Relaxed structures from a DFT study of SiH3SiHSiH3 adsorbed on Si-terminated NiSi2(111) precovered with 15.6 Si per nm²

They can include metastable forms and reference structures, such as a clean host or a free molecule. Learned potentials proposed many of the starting structures, and made any amorphous part.

A slab (H7Ni36Si93), relaxed in rev-vdW-DF2 with the first 54 atoms held:
136
Lattice="11.5344 0 0 -5.7672 9.9891 0 0 0 32.5" pbc="T T F"
Si 0 2.22 6
Si 3.845 2.22 6
Si 7.69 2.22 6
Si -1.922 5.55 6
Si 1.922 5.55 6
Si 5.767 5.55 6
Si -3.845 8.879 6
Si 0 8.879 6
Si 3.845 8.879 6
Ni 1.922 1.11 6.785
Ni 5.767 1.11 6.785
Ni 9.612 1.11 6.785
Ni 0 4.44 6.785
Ni 3.845 4.44 6.785
Ni 7.69 4.44 6.785
Ni -1.922 7.769 6.785
Ni 1.922 7.769 6.785
Ni 5.767 7.769 6.785
Si 0 0 7.57
Si 3.845 0 7.57
Si 7.69 0 7.57
Si -1.922 3.33 7.57
Si 1.922 3.33 7.57
Si 5.767 3.33 7.57
Si -3.845 6.659 7.57
Si 0 6.659 7.57
Si 3.845 6.659 7.57
Si 1.922 1.11 9.139
Si 5.767 1.11 9.139
Si 9.612 1.11 9.139
Si 0 4.44 9.139
Si 3.845 4.44 9.139
Si 7.69 4.44 9.139
Si -1.922 7.769 9.139
Si 1.922 7.769 9.139
Si 5.767 7.769 9.139
Ni 0 0 9.924
Ni 3.845 0 9.924
Ni 7.69 0 9.924
Ni -1.922 3.33 9.924
Ni 1.922 3.33 9.924
Ni 5.767 3.33 9.924
Ni -3.845 6.659 9.924
Ni 0 6.659 9.924
Ni 3.845 6.659 9.924
Si 0 2.22 10.709
Si 3.845 2.22 10.709
Si 7.69 2.22 10.709
Si -1.922 5.55 10.709
Si 1.922 5.55 10.709
Si 5.767 5.55 10.709
Si -3.845 8.879 10.709
Si 0 8.879 10.709
Si 3.845 8.879 10.709
Si -1.897 3.298 12.262
Si 1.947 3.316 12.285
Si 5.793 3.315 12.287
Si -3.83 6.639 12.279
Si 0.032 6.641 12.282
Si 3.869 6.645 12.285
Si -5.755 9.982 12.26
Si -1.898 9.986 12.279
Si 1.962 9.983 12.262
Ni 0.013 2.199 13.058
Ni 3.872 2.203 13.094
Ni 7.729 2.197 13.061
Ni -1.901 5.497 13.058
Ni 1.942 5.538 13.097
Ni 5.796 5.534 13.094
Ni -3.85 8.882 13.05
Ni 0.056 8.886 13.058
Ni 3.869 8.878 13.058
Si -1.9 7.756 13.654
Si 1.931 1.111 13.864
Si 5.813 1.113 13.874
Si 9.642 1.093 13.896
Si 0.031 4.4 13.869
Si 3.87 4.425 13.898
Si 7.71 4.398 13.874
Si 1.972 7.762 13.869
Si 5.771 7.761 13.864
Si 0.028 2.189 15.414
Si 7.749 2.186 15.419
Si -1.882 5.477 15.403
Si -3.842 8.878 15.394
Si 0.083 8.881 15.403
Si 3.885 8.871 15.414
Si 3.888 2.187 15.458
Si 1.956 5.53 15.459
Si 5.817 5.529 15.458
Ni -1.876 7.742 15.879
Ni 1.942 1.104 16.238
Ni 0.045 4.385 16.244
Ni 1.992 7.757 16.244
Ni 5.782 7.756 16.238
Ni 5.841 1.103 16.252
Ni 9.664 1.08 16.282
Ni 3.889 4.414 16.269
Ni 7.733 4.379 16.252
Si -3.707 6.688 16.759
Si -0.049 6.688 16.768
Si -1.878 9.855 16.759
Si -1.875 3.306 17.021
Si 1.969 3.308 17.017
Si 5.806 3.307 17.024
Si 3.887 6.63 17.017
Si -5.713 9.958 17.021
Si 1.967 9.96 17.021
Si 9.637 1.095 18.686
Si 1.845 1.16 18.692
Si 5.866 1.157 18.703
Si 0.019 4.339 18.693
Si 7.698 4.33 18.703
Si 3.855 4.434 18.692
Si 2.019 7.803 18.692
Si 5.685 7.811 18.692
Si -3.79 6.677 19.089
Si -0.035 6.68 19.106
Si -1.91 9.933 19.089
Si 7.75 0.011 19.678
Si 11.522 0.008 19.7
Si 1.941 3.324 19.706
Si 5.778 3.324 19.726
Si 9.633 3.272 19.679
Si 3.859 6.646 19.706
Si -1.921 7.769 20.041
Si -1.881 7.746 22.386
H 5.825 0.283 22.545
H -0.654 4.842 22.521
H 1.246 8.146 22.52
H 8.446 4.8 22.55
H -3.11 8.453 22.879
Si -1.876 5.502 23.073
Si 0.061 8.873 23.07
H -1.854 5.403 24.564
H 0.157 8.906 24.561

A slab (H7Ni36Si93), relaxed in rev-vdW-DF2 with the first 54 atoms held:
136
Lattice="11.5344 0 0 -5.7672 9.9891 0 0 0 32.5" pbc="T T F"
Si 0 2.22 6
Si 3.845 2.22 6
Si 7.69 2.22 6
Si -1.922 5.55 6
Si 1.922 5.55 6
Si 5.767 5.55 6
Si -3.845 8.879 6
Si 0 8.879 6
Si 3.845 8.879 6
Ni 1.922 1.11 6.785
Ni 5.767 1.11 6.785
Ni 9.612 1.11 6.785
Ni 0 4.44 6.785
Ni 3.845 4.44 6.785
Ni 7.69 4.44 6.785
Ni -1.922 7.769 6.785
Ni 1.922 7.769 6.785
Ni 5.767 7.769 6.785
Si 0 0 7.57
Si 3.845 0 7.57
Si 7.69 0 7.57
Si -1.922 3.33 7.57
Si 1.922 3.33 7.57
Si 5.767 3.33 7.57
Si -3.845 6.659 7.57
Si 0 6.659 7.57
Si 3.845 6.659 7.57
Si 1.922 1.11 9.139
Si 5.767 1.11 9.139
Si 9.612 1.11 9.139
Si 0 4.44 9.139
Si 3.845 4.44 9.139
Si 7.69 4.44 9.139
Si -1.922 7.769 9.139
Si 1.922 7.769 9.139
Si 5.767 7.769 9.139
Ni 0 0 9.924
Ni 3.845 0 9.924
Ni 7.69 0 9.924
Ni -1.922 3.33 9.924
Ni 1.922 3.33 9.924
Ni 5.767 3.33 9.924
Ni -3.845 6.659 9.924
Ni 0 6.659 9.924
Ni 3.845 6.659 9.924
Si 0 2.22 10.709
Si 3.845 2.22 10.709
Si 7.69 2.22 10.709
Si -1.922 5.55 10.709
Si 1.922 5.55 10.709
Si 5.767 5.55 10.709
Si -3.845 8.879 10.709
Si 0 8.879 10.709
Si 3.845 8.879 10.709
Si -1.893 3.327 12.285
Si 1.945 3.31 12.277
Si 5.798 3.312 12.28
Si -3.815 6.656 12.265
Si 0.026 6.655 12.265
Si 3.872 6.66 12.276
Si -1.896 9.938 12.278
Si -5.746 9.98 12.286
Si 1.953 9.981 12.287
Ni 3.871 2.158 13.027
Ni 0.031 2.219 13.083
Ni 7.718 2.221 13.086
Ni -1.894 5.559 13.052
Ni 1.935 5.551 13.056
Ni 5.81 5.555 13.056
Ni -3.833 8.855 13.085
Ni 0.042 8.856 13.086
Ni 3.87 8.868 13.086
Si 3.871 4.408 13.676
Si 1.942 1.081 13.866
Si 5.804 1.085 13.859
Si 9.641 1.103 13.879
Si 0.013 4.449 13.855
Si 7.735 4.452 13.858
Si -1.896 7.769 13.882
Si 1.961 7.758 13.906
Si 5.784 7.761 13.911
Si 3.885 2.115 15.371
Si 0.05 2.24 15.442
Si 7.731 2.238 15.445
Si 1.983 5.535 15.403
Si 5.807 5.541 15.406
Si -1.875 5.581 15.406
Si -3.832 8.848 15.445
Si 0.075 8.851 15.447
Si 3.891 8.875 15.459
Ni 3.901 4.31 15.899
Ni 1.947 1.058 16.241
Ni 5.826 1.066 16.231
Ni 9.664 1.115 16.241
Ni 0.03 4.461 16.21
Ni 7.764 4.462 16.209
Ni 2.018 7.72 16.313
Ni 5.766 7.721 16.324
Ni -1.873 7.774 16.251
Si 2.013 3.341 16.831
Si 5.782 3.347 16.846
Si 3.89 6.427 16.905
Si 3.891 0.014 16.995
Si 7.753 0.002 16.99
Si -1.872 3.352 16.97
Si -3.797 6.674 16.993
Si 0.048 6.671 16.99
Si -5.739 9.988 17.014
Si 5.732 1.371 18.64
Si 7.756 4.732 18.648
Si 1.976 1.359 18.653
Si 9.645 1.376 18.665
Si -0.028 4.737 18.654
Si -1.9 8.04 18.669
Si 1.932 8.067 18.703
Si 5.807 8.08 18.712
Si 3.876 5.153 18.97
Si 2.018 3.697 19.246
Si 5.733 3.695 19.293
Si 7.674 0.344 19.576
Si -1.897 3.614 19.62
Si -3.802 6.956 19.633
Si 0.01 6.959 19.631
Si 0.064 0.343 19.66
Si 3.866 0.268 19.667
Si 3.872 7.322 19.881
Si 3.936 7.706 22.203
H 9.324 0.915 22.441
H 3.579 4.569 22.566
H 1.463 5.758 22.569
H 5.391 7.659 22.577
H 1.502 9.652 22.864
Si 2.874 5.792 23.063
Si 2.981 9.674 23.062
H 3.267 9.697 24.532
H 2.868 5.778 24.557

A slab (Ni36Si90), relaxed in rev-vdW-DF2 with the first 54 atoms held:
126
Lattice="11.5344 0 0 -5.7672 9.9891 0 0 0 32.5" pbc="T T F"
Si 0 2.22 6
Si 3.845 2.22 6
Si 7.69 2.22 6
Si -1.922 5.55 6
Si 1.922 5.55 6
Si 5.767 5.55 6
Si -3.845 8.879 6
Si 0 8.879 6
Si 3.845 8.879 6
Ni 1.922 1.11 6.785
Ni 5.767 1.11 6.785
Ni 9.612 1.11 6.785
Ni 0 4.44 6.785
Ni 3.845 4.44 6.785
Ni 7.69 4.44 6.785
Ni -1.922 7.769 6.785
Ni 1.922 7.769 6.785
Ni 5.767 7.769 6.785
Si 0 0 7.57
Si 3.845 0 7.57
Si 7.69 0 7.57
Si -1.922 3.33 7.57
Si 1.922 3.33 7.57
Si 5.767 3.33 7.57
Si -3.845 6.659 7.57
Si 0 6.659 7.57
Si 3.845 6.659 7.57
Si 1.922 1.11 9.139
Si 5.767 1.11 9.139
Si 9.612 1.11 9.139
Si 0 4.44 9.139
Si 3.845 4.44 9.139
Si 7.69 4.44 9.139
Si -1.922 7.769 9.139
Si 1.922 7.769 9.139
Si 5.767 7.769 9.139
Ni 0 0 9.924
Ni 3.845 0 9.924
Ni 7.69 0 9.924
Ni -1.922 3.33 9.924
Ni 1.922 3.33 9.924
Ni 5.767 3.33 9.924
Ni -3.845 6.659 9.924
Ni 0 6.659 9.924
Ni 3.845 6.659 9.924
Si 0 2.22 10.709
Si 3.845 2.22 10.709
Si 7.69 2.22 10.709
Si -1.922 5.55 10.709
Si 1.922 5.55 10.709
Si 5.767 5.55 10.709
Si -3.845 8.879 10.709
Si 0 8.879 10.709
Si 3.845 8.879 10.709
Si -1.896 3.295 12.264
Si 1.949 3.315 12.289
Si 5.795 3.314 12.289
Si -3.831 6.639 12.275
Si 0.034 6.639 12.278
Si 3.871 6.644 12.289
Si -5.757 9.983 12.263
Si -1.898 9.987 12.275
Si 1.966 9.984 12.264
Ni -1.9 5.495 13.046
Ni -3.85 8.882 13.042
Ni 0.058 8.887 13.046
Ni 0.017 2.2 13.066
Ni 3.875 2.203 13.094
Ni 7.728 2.198 13.066
Ni 1.944 5.537 13.095
Ni 5.797 5.532 13.094
Ni 3.871 8.874 13.066
Si -1.898 7.755 13.642
Si 1.936 1.105 13.865
Si 5.813 1.109 13.876
Si 9.643 1.092 13.899
Si 0.029 4.403 13.869
Si 3.872 4.424 13.894
Si 7.713 4.401 13.876
Si 1.969 7.762 13.869
Si 5.778 7.76 13.865
Si 0.036 2.187 15.429
Si 7.749 2.186 15.431
Si -1.879 5.476 15.388
Si -3.835 8.874 15.382
Si 0.085 8.879 15.388
Si 3.892 8.865 15.429
Si 3.894 2.184 15.459
Si 1.96 5.528 15.46
Si 5.823 5.525 15.459
Ni -1.871 7.74 15.859
Ni 1.958 1.091 16.237
Ni 0.045 4.393 16.244
Ni 5.801 7.748 16.237
Ni 1.986 7.754 16.244
Ni 5.835 1.093 16.253
Ni 9.665 1.079 16.285
Ni 3.892 4.412 16.253
Ni 7.738 4.389 16.253
Si -3.689 6.692 16.772
Si -0.055 6.691 16.771
Si -1.872 9.838 16.772
Si -1.873 3.312 17.033
Si 1.968 3.301 17.006
Si 5.813 3.303 17.018
Si 3.892 6.634 17.006
Si -5.703 9.952 17.026
Si 1.962 9.955 17.033
Si 1.925 1.105 18.689
Si 5.831 1.104 18.703
Si 9.647 1.09 18.689
Si 0.025 4.394 18.693
Si 3.876 4.422 18.679
Si 7.727 4.387 18.703
Si 1.975 7.77 18.693
Si 5.773 7.769 18.689
Si -3.627 6.744 19.115
Si -0.158 6.751 19.114
Si -1.887 9.758 19.114
Si 1.949 3.306 19.634
Si 3.878 6.648 19.634
Si -5.75 9.979 19.649
Si -1.884 3.281 19.661
Si 5.807 3.307 19.66
Si 1.984 9.98 19.661
Si -1.894 7.753 20.453
